ScFeSi (Pnma), (201) surface
functional: DFT-r2SCAN
workfunction: 3.88 eV

(10-10) FeAl2Si surface (P63/mmc, #194), spin-unpolarized
functional: DFT-r2SCAN
workfunction: 4.35 eV

Sc2Fe3Co (Cmcm), (110) surface
functional: DFT-r2SCAN
workfunction: 3.46 eV

Y2Ir (Fm-3m), (110) surface
functional: DFT-r2SCAN
workfunction: 2.80 eV